DFT results

r²SCAN gives an H atom (neighbours Zn at 1.65 Å (which has 3 O), Ga at 1.70 Å (4 O); nearest O at 2.43 and 2.44 Å) at an O vacancy holding one H (charge 0; as H on metal; the missing O was bonded to 1 In, 1 Ga and 1 Zn; nearest metals Zn at 1.4 Å, Ga at 2.0 Å, In at 3.0 Å, In at 3.2 Å and Ga at 3.3 Å) in non-crystalline InGaZnO₄ formed by cooling at 270 kelvin per picosecond (remark: a learned potential made the glass; it may ionize in a larger cell; this form is never the stable one in HSE06) a Ns↑ − Ns↓ in the atom's PAW sphere of 0.004 electrons.